Calculated properties

Task: estimate the r2SCAN result for a dilute Sn impurity in orthorhombic B6Ta5 [Cmmm].
Answer: dissolution energy of tin 4.12 eV, enthalpy of solution of Sn at saturation 4.12 eV and relaxation volume of the Sn solute 2.8 Å3

Task: estimate the r2SCAN result for cubic Al12Mg16Th [I-43m].
Answer: density ρ 2.70 g/cc, decomposition energy (negative if stable) 15 meV/atom, cohesive energy of the solid 2.69 eV/atom and density of states at the Fermi energy 0.42 per eV per atom